First-principles data

theta-aluminium oxide, Hf-on-Al substitution neighboring interstitial H (Hf<sub>Al</sub>–H<sub>i</sub>), charge +1, spin 1/2, on the Al site with 6 O at a mean 1.93 Å, about Cs symmetry, nucleus: Al with 6 O at 1.88 to 2.00 Å, 4.75 Å from the atom with the most spin; r²SCAN on HSE06 geometries (remark: this charge is never the stable one); ²⁷Al quadrupolar coupling constant 3.38 MHz; net unpaired spin inside the atomic Voronoi polyhedron 0.006 electrons
wurtzite AlN (P63mc), Hf on Al's site next to a vacancy of Al, charge -1, spin 1/2, about C1 symmetry, nucleus: Al with 4 N at 1.87 to 1.89 Å, 1.87 Å from the atom with the most spin; DD-PBE0 on HSE06 geometries (remark: the sign means little, as η is near 1); ²⁷Al quadrupolar coupling constant 3.25 MHz